Calculated properties

a-SiO2 with 4.1 OH/nm², etch step (*O)2SiF2 + HCl(g) + H2O(g) → (*O)SiClF2 + *OH + H2O(g) (HCl breaking the Si-O back bond, with H2O as the proton's relay; once the site has reacted with 1 HF), site with one Si atom initially bonded to two F (1.57, 1.58 Å) and two O (1.59, 1.61 Å), 1.45 nm² surface cell; RPBE//r2SCAN+rVV10 (remark: not checked against measurements; a proton is already shared or passed in the adsorbed state; one patch of a glass that a learned potential made; one site of one small amorphous model; the surface is metastable, as it has a lower form); coadsorption energy of the two molecules before reaction (negative = bound) -0.41 eV